DFT results

1. Si, complex formed by substitutional gallium and substitutional gold (GaSi–AuSi), μ_tot(q = -1) = 1 μB, μ_tot(q = -2) = 0 μB: HISS (remark: such values missed their lab check) Franck–Condon relaxation energy in charge state -1 after a vertical transition from charge state -2 0.16 eV, S_HR in charge state -1, from the geometry of charge state -2 9.9, effective mode energy in charge state -1, one-dimensional -1/-2 configuration coordinate 16 meV, Franck–Condon relaxation energy in charge state -2 after a vertical transition from charge state -1 0.15 eV, S_HR in charge state -2, from the geometry of charge state -1 9.6, effective mode energy in charge state -2, one-dimensional -1/-2 configuration coordinate 15 meV
2. 3C-SiC, cobalt dopant on a silicon site (CoSi), μ_tot(q = +1) = 0 μB, μ_tot(q = 0) = 1 μB: HISS (remark: such values missed their lab check) Franck–Condon relaxation energy in charge state +1 after a vertical transition from charge state 0 0.30 eV, S_HR in charge state +1, from the geometry of charge state 0 4.7, effective mode energy in charge state +1, one-dimensional +1/0 configuration coordinate 56 meV, Franck–Condon relaxation energy in charge state 0 after a vertical transition from charge state +1 0.32 eV, S_HR in charge state 0, from the geometry of charge state +1 4.7, effective mode energy in charge state 0, one-dimensional +1/0 configuration coordinate 60 meV